Calculated properties

DFT-PBEsol predicts that the band of the symmetric C-H stretch of CH3 bonded to N (2 modes per cell) at the reacting site after the step SiMe3(NMe2) → SiMe3* + NMe2* on bare buckled-dimer Si(100)-p(2×2) surface (cell covering 1.2 square nanometres) (remark: not checked against measurements; the product may have lower forms; rough, from few k-points) has an in-plane infrared intensity I_x + I_y per cell of 480 km/mol.
DFT-PBEsol predicts that the band of the bend of OH bonded to two Al (the 2nd highest in wavenumber of 3 such; one mode per cell) at the reacting site before the step O-H* + MoF6 → O-MoF5* + HF on hydroxylated α-Al2O3(0001) surface with 15.3 bridging OH groups per nm² (cell covering 1.4 square nanometres) (remark: not checked against measurements; less sure, as it couples to atoms that were held) has an infrared intensity per cell for polarization perpendicular to the surface of 0.0 km/mol.
DFT-PBEsol predicts that the band of the twist of GeH2 bonded to two Ge (mixed with the wag of GeH2 bonded to two Ge; 2 modes per cell) at the reacting site before the step H* + H* → H2(g) (with both atoms from the first of two neighbouring top atoms that aren't dimerised (GeH-H and GeH-H); each site atom also has an outer H) on hydrogen-covered 2×1 germanium (001) surface (cell covering 2.6 square nanometres) (remark: not checked against measurements) has an infrared intensity per cell for polarization perpendicular to the surface of 0.0 km/mol.
DFT-PBEsol gives the band of the Si-O stretch of OH bonded to Si (mixed with the motion of the slab's own bonds; the higher in wavenumber of 2 such; one mode per cell) at the reacting site before the step O-H* + O-HfCl3* → (O)2HfCl2* + HCl (earlier: HfCl4 binds at O-H and loses Cl as HCl) on amorphous SiO2 surface with 4.1 OH groups per nm² (cell covering 1.5 square nanometres) (remark: not checked against measurements; one small patch, and a learned potential made the glass; rough, from few k-points) an in-plane infrared intensity I_x + I_y per cell of 210 km/mol.
DFT-PBEsol predicts that the band of the in-plane vibration of H bonded to three Ru (2 modes per cell) at the reacting site before the step F* + H* → HF (earlier: HF dissociates at a bond to H) on bare Ru(0001) (1.0 nm² cell) (remark: not checked against measurements) has an infrared intensity per cell for polarization perpendicular to the surface of 0.0 km/mol.
DFT-PBEsol gives the band of the symmetric Si-C stretch of CH3 bonded to Si (one mode per cell) at the reacting site after the step O-H* + SiMe3(NMe2) → O-SiMe3* + HNMe2 on hydroxylated MgO(111), with 13.1 bridging OH per nm² (0.9 nm² cell) (remark: not checked against measurements; the product may have lower forms) an infrared intensity per cell for polarization perpendicular to the surface of 1.7 km/mol.
DFT-PBEsol gives the band of the bend of OH bonded to two Hf (the lower in wavenumber of 2 such; 4 modes per cell) on aminated monoclinic HfO2(001), with 3.8 bridging NH2 and 3.8 bridging OH per nm² (1.1 nm² cell) (remark: not checked against measurements; rough, from few k-points) an in-plane infrared intensity I_x + I_y per cell of 320 km/mol.
r²SCAN+rVV10 gives the band of the antisymmetric Al-N stretch of N bonded to two Al and Mo (mixed with the skeletal bend at Mo bonded to Cl, N and two O; one mode per cell) at the reacting site after the step MoO2Cl2 → MoO2Cl* + Cl* on bare AlN(10-10) (cell covering 0.9 square nanometres) (remark: not checked against measurements; the product may have lower forms) an infrared intensity per cell for polarization perpendicular to the surface of 0.0 km/mol.
r²SCAN+rVV10 gives the band of the bend of OH bonded to three Zn (the higher in wavenumber of 2 such; one mode per cell) at the reacting site after the step O-H* + MoO2Cl2 → O-MoO2Cl* + HCl on hydroxylated (0001) surface of wurtzite ZnO with 5.6 bridging OH groups per nm² (cell covering 1.1 square nanometres) (remark: not checked against measurements; the slab has an unscreened polarization field; the product may have lower forms) an infrared intensity per cell for polarization perpendicular to the surface of 0.1 km/mol.
rev-vdW-DF2 gives the band of the rock of NH2 bonded to two Si (one mode per cell) at the reacting site before the step N-MoCl4* + NH3 → N-MoCl3(NH2)* + HCl (earlier: MoCl5 binds at N-H and loses Cl as HCl; one surface proton had also moved) on β-Si3N4(0001) covered with NH2 (6.0 nm⁻²) and NH (6.0 nm⁻²) (cell covering 1.5 square nanometres) (remark: not checked against measurements; less sure, as it couples to atoms that were held) an infrared intensity per cell for polarization perpendicular to the surface of 4.4 km/mol.
r²SCAN+rVV10 predicts that the band of the N-H stretch of weakly hydrogen-bonded NH bonded to three Ga (6 modes per cell) on GaN(10-10), with one NH2 on each top Ga and one H on each top N (1.0 nm² cell) (remark: not checked against measurements) has an infrared intensity per cell for polarization perpendicular to the surface of 51 km/mol.
DFT-PBEsol gives the band of the rock of CH3 bonded to Si (mixed with the Si-O stretch of OH bonded to Si; the highest in wavenumber of 3 such; 4 modes per cell) at the reacting site after the step O-H* + SiMe3(NMe2) → O-SiMe3* + HNMe2 on OH/4H-SiC(0001) (1 ML, Si on-top sites) (cell covering 1.0 square nanometres) (remark: not checked against measurements; an idealized termination; the product may have lower forms) an infrared intensity per cell for polarization perpendicular to the surface of 65 km/mol.